Simulation summary

compound; functional; remark; result
C₂H₅ on Al-terminated θ-CuAl₂(001); RPBE//rev-vdW-DF2; the same calculation in rev-vdW-DF2 missed its lab check; formation energy with CH₄(g) and H₂(g) as reference states 1.36 eV
SiHCl₂ adsorbed on the Ir(111) surface; optB88-vdW//rev-vdW-DF2; the same calculation in rev-vdW-DF2 missed its lab check; formation energy E_f with respect to gaseous HCl, SiH₄ and H₂ -3.36 eV